First-principles data

When an O atom (bonded to 3 In and 1 Ga; 2.52 Å from the defect) at an O vacancy holding one H (charge +1; as H on metal; the missing O was bonded to 2 In, 1 Ga and 1 Zn; nearest metals In at 2.0 Å, Zn at 2.2 Å, In at 2.8 Å, Ga at 3.3 Å and Ga at 3.5 Å) in InGaZnO4 (amorphous, quench rate = 270 K/ps) is calculated with r2SCAN (remark: not checked against measurements; a learned potential made the glass; includes a lasting rearrangement of the glass; without the cell's charged background, about 0.2 eV higher per unit of positive charge; with the core hole its sign may differ), the initial-state O 1s binding-energy shift (relative to its element's mean in the defect-free film) is 0.03 eV and the initial-state O 1s binding-energy shift (relative to the same atom without the defect) is -0.05 eV.
We ran r2SCAN on an O atom (bonded to 2 In and 2 Zn; 2.63 Å from the defect) at an O vacancy holding two H (charge 0; as two H on metals; the missing O was bonded to 2 In, 1 Ga and 1 Zn; nearest metals Ga at 2.0 Å, In at 2.4 Å, Zn at 2.4 Å, In at 2.5 Å and In at 3.2 Å) in a-InGaZnO (In:Ga:Zn = 4:1:1) (remark: not checked against measurements; a learned potential made the glass; with the core hole its sign may differ) and found that its initial-state O 1s binding-energy shift (relative to its element's mean in the defect-free film) is 0.12 eV and its initial-state O 1s binding-energy shift (relative to the same atom without the defect) is 0.21 eV.
When an O atom (bonded to 2 In and 2 Ga; 2.85 Å from the defect) at an O vacancy holding one H (charge -1; as H on metal; the missing O was bonded to 3 In and 1 Zn; nearest metals In at 2.2 Å, In at 2.2 Å, Zn at 2.3 Å, In at 2.3 Å and Ga at 3.2 Å) in a-InGaZnO (In:Ga:Zn = 4:2:3) is calculated with r2SCAN (remark: not checked against measurements; a learned potential made the glass; it may ionize in a larger cell; metals trap two of the electrons, and in HSE06 such forms are almost never as stable as charge +1; without the cell's charged background, about 0.2 eV higher per unit of positive charge; with the core hole its sign may differ), the initial-state O 1s binding-energy shift (relative to its element's mean in the defect-free film) is -0.20 eV and the initial-state O 1s binding-energy shift (relative to the same atom without the defect) is -0.04 eV.